[DFT (PBEsol)] Nb10Mo [C2/m], at 8 GPa: cell volume per atom = 16.6 Å³ per atom
[DFT (PBEsol)] Rb3TeO3F3 [R3]: lowest zone-centre optic mode frequency (negative when imaginary) = 49.05 1/cm, mean high-frequency relative permittivity = 2.541, static refractive index n(0) averaged over directions = 1.594, signed birefringence (nε − nω) = -0.015
[hybrid DFT (HSE06)] PtCuSn6 [R-3], on the lattice of PtAgSn6: computed band gap = 0.00 eV
[MACE-MPA-0 (machine-learned potential)] ReFeRhGe [F-43m] (remark: doubtful: the cell is unstable against strain in DFT): second-order elastic constant C11 = 143.0 GPa, second-order elastic constant C12 = 250.6 GPa, second-order elastic constant C44 = 12.15 GPa
[rVV10] MgBr2 [Fm-3m]: computed band gap = 1.55 eV; vs experiment: MgBr2 (P-3m1): band gap 8.2 eV
[MACE-MPA-0 (machine-learned potential)] LiAlSe2 [I-42d]: cell volume per atom = 23.7 Å³ per atom
[EAM (force field)] Co3Pt4Cu [P4/mmm]: bulk modulus = 225 GPa
[DFT (r2SCAN)] Y4IrTe3 [I4/mmm]: heat of formation = -1.23 eV per atom